We ran r²SCAN on Ir impurity in Hf1 N1 (Fm3̄m) (Δμi ≤ 0 and vacancy E_f ≥ 0 as the only bounds on the rich limits, no limits from other compounds) (remark: this method missed its lab check) and found that its Hf-rich equilibrium activation enthalpy of diffusion via V_Hf, with its most stable site as the zero of energy is 4.66 eV, its equilibrium activation energy Q for diffusion via N vacancies in the Hf-rich limit, measured from its lowest-energy site is 3.21 eV, its equilibrium activation energy Q for diffusion via Hf vacancies in the N-rich limit, measured from its lowest-energy site is 2.76 eV and its N-rich equilibrium activation enthalpy of diffusion via V_N, with its most stable site as the zero of energy is 4.84 eV.